DFT results

TiMnPt6 in P4/mmm was studied in r2SCAN, where its calculated band gap equals 0.00 eV.
Within r2SCAN+rVV10 shifted to the HSE06 gap, ZnHfCl6 (zinc hafnium chloride) in P-31c is found to have an absorption threshold for vertical transitions at α = 1 μm⁻¹ of 5.16 eV, a calculated optical absorption onset relative to Eg of 0.05 eV, an absorption threshold for vertical transitions at α = 10 μm⁻¹ of 5.32 eV, a coefficient of direct absorption for 589 nm light of 0.00 per μm and a limiting efficiency of a 0.5-micrometre-thick solar cell based on the direct absorption spectrum of 0.0 %.
Within r2SCAN, Ti4AlCO2 in P6_3/mmc is found to have a small-sphere absorption in water over the 400–700 nm range of 20 μm²/μm³ and a small-sphere absorption in water over the 700–1350 nm range of 6.1 μm²/μm³.
SrCrReO6 (strontium chromium rhenium oxide) in P312 was studied in r2SCAN+U, where its E_form equals -2.40 eV per atom.
the Zr-Ti-Sn compound ZrTi6Sn4 in R-3m was studied in r2SCAN, where its E_form equals -0.45 eV per atom.
Within r2SCAN+rVV10, Rb3UNp2S6 (rubidium uranium neptunium sulfide) in C2/m is found to have a 5f orbital population per Np atom (occupied states) of 4.2, a mean energy of the filled neptunium 5f states measured from the valence band edge of -0.97 eV, a 3p orbital population per S atom (occupied states) of 4.8 and a mean energy of the filled sulfur 3p states measured from the valence band edge of -3.65 eV.
Within r2SCAN, FrHg in Cmcm is found to have an average volume per atom of 51.5 Å³/atom.
the Sc-Pd-Zn compound Sc2PdZn16 in R3m was studied in r2SCAN, where its mean Sc Bader volume equals 12.8 Å3, its mean Pd Bader volume equals 18.8 Å3 and its mean Zn Bader volume equals 14.9 Å3.